Computed values

Task: estimate the r2SCAN+rVV10 result for the (10-10) face of scandium zirconium telluride ScZr3Te4 in No. 164.
Answer: γ_surf 0.9 J/m2

Q: What does DFT (r2SCAN) give for a Mg2AsI6F(1-20) slab in No. 2 (remark: perhaps lowered by a distortion)?
A: The γ_surf is 0.1 J/m2.

Task: estimate the DFT (r2SCAN) result for a Mg2GaSbN4(001) slab in No. 31 (remark: may be polar).
Answer: γ_surf 1.5 J/m2

Q: What does r2SCAN+rVV10 give for a SbTe4(011) slab in No. 11 (remark: perhaps lowered by a distortion)?
A: The γ_surf is 0.3 J/m2.

Q: What does r2SCAN+rVV10 give for a NbSeBr3(110) slab in No. 13?
A: The γ_surf is 0.2 J/m2.

Q: What does r2SCAN+rVV10 give for a GeSiBr(01-13) slab in No. 164 (remark: may be polar)?
A: The γ_surf is 0.8 J/m2.

Task: estimate the DFT (r2SCAN) result for the (100) face of neodymium tantalum nitride Nd4TaN5 in No. 12.
Answer: γ_surf 1.2 J/m2

Q: What does DFT (r2SCAN) give for an intermetallic Mo3Ir(110) slab in No. 223?
A: The γ_surf is 3.0 J/m2.

Task: estimate the DFT-LDA result for a C15 TaCr2(311) slab (ISPIN = 1).
Answer: γ_surf 3.7 J/m2

Q: What does DFT (r2SCAN) give for the (112) surface of Li2GeP2 in I-42d (remark: may be polar)?
A: The γ_surf is 0.6 J/m2.

Task: estimate the r2SCAN+rVV10 result for the (101) surface of Cu3GeS4 in I-42m.
Answer: γ_surf 0.8 J/m2

Task: estimate the DFT (r2SCAN) result for the (302) face of strontium gadolinium oxide SrGd2O4 in No. 62.
Answer: γ_surf 1.1 J/m2

Q: What does r2SCAN+rVV10 give for the (100) surface of rock-salt SnSe in Fm-3m?
A: The γ_surf is 0.3 J/m2.

Q: What does DFT (r2SCAN) give for an ordered CsGe0.5Si0.5(001) slab in No. 120?
A: The γ_surf is 0.2 J/m2.

Q: What does r2SCAN+rVV10 give for an ordered Cd0.5Zn0.5S(11-20) slab in No. 160?
A: The γ_surf is 0.6 J/m2.

Q: What does r2SCAN+rVV10 give for a Cs2(NO3)Cl(011) slab in No. 62?
A: The γ_surf is 0.2 J/m2.